At the HSE level, AcTeBr (No. 59) shows a calculated lowest direct bandgap of 3.00 eV.